compound & space group & case & functional & remark & result \\
\hline
CoPdNi & #156 & gold incorporated on the palladium sublattice (site 1 of 4), Au doping level: 25% & r²SCAN & doubtful & c 25.08 angstrom \\
TiPdGe & #189 & antimony incorporated on the palladium sublattice, Sb doping level: 16.7% & r²SCAN & - & c 3.789 angstrom; average distance from the dopant site to its 4 nearest neighbors 2.750 angstrom; volume change per atom 3.964 % \\
Sn3PtS5Se3 & P3m1 & Pb substituting for Sn (site 2 of 3), 1 in 9 & r²SCAN+D3(BJ) & doubtful: two programs disagree under rev-vdW-DF2 & c 23.53 angstrom \\
Mg2ZnGa9 & #123 & tin incorporated on the magnesium sublattice, substituted fraction x = 1/4 & PBEsol & - & c 12.41 angstrom; average distance from the dopant site to its 12 nearest neighbors 3.063 angstrom; volume change per atom 2.817 % \\
Ti4O5 & I4/m & Sb substituting for Ti, 1 in 16 & r²SCAN & - & c 4.094 angstrom; average distance from the dopant site to its 6 nearest neighbors 2.573 angstrom; volume change per atom 6.225 % \\
SrPuO4 & #166 & sulfur incorporated on the oxygen sublattice (4-fold site), substituted fraction x = 1/16 & PBEsol & doubtful & c 18.89 angstrom \\
NiAl2O4 & #141 & carbon incorporated on the nickel sublattice, substituted fraction x = 1/4 & PBEsol & - & c 8.119 angstrom; average distance from the dopant site to its 4 nearest neighbors 1.895 angstrom; volume change per atom 1.612 % \\
Au4SiO4 & P42/n & - & r²SCAN & doubtful: two programs disagree under PBEsol & c 5.528 angstrom; avg. NN distance rNN 1.838 angstrom \\